PBE+U gives Li2GdCu9 (space group P4/mbm) an a-axis length of 8.339 Å and a c-axis lattice parameter of 4.939 Å.